Simulation summary

r²SCAN ΔSCF on r²SCAN+rVV10 geometries predicts that a Si atom (bonded to 3 H and N) of intact adsorbed SiH3(NiPr2) on dehydrated amorphous SiO2 with strained, exposed Si sites and 1.4 free OH/nm² (surface coverage 0.69 nm⁻²) (remark: its lab check passed, but had no case like this; one small patch, and a learned potential made the glass; the surface is metastable, as it has a lower form; at best metastable, as a reacted form is lower) has a Si 2p3/2 core-electron binding energy (CEBE) from the adsorbate-free substrate's vacuum level on a scale anchored to one measured line of 107.34 eV, a Si 2p3/2 relative binding energy (substrate line set to zero) of -1.48 eV, a Si 2p3/2 CLS in the initial-state approximation, relative to the substrate peak of -1.11 eV and a relaxation contribution to the Si 2p3/2 chemical shift with respect to the substrate peak of -0.37 eV.
scalar-relativistic Hartree-Fock predicts that an isolated neutral Ar–Cr atom pair (most stable electronic state found within the spin-unrestricted approach) (remark: unlike r2SCAN's) has a net number of unpaired spins at a separation of 0.4 Å of 2, a net number of unpaired spins at a separation of 0.7 Å of 0.00 and a net number of unpaired spins at a separation of 1.6 Å of 6.